Calculated properties

As at the coincidence interface of Mo(001) with TiN(001), most stable site, one solute atom per 0.79 nm², matched at 8:9 surface cells, rotated by 45°, TiN strained by -0.7% and -0.7% by r²SCAN (remark: an idealized interface, with no sites tried inside the TiN) => shortest As-Ti distance from the solute 2.63 angstrom, shortest As-Mo distance from the solute 2.65 angstrom, shortest As-N distance from the solute 3.48 angstrom, Bader charge of the arsenic solute -1.13 e, atomic volume of the As solute (Voronoi) 15.2 Å^3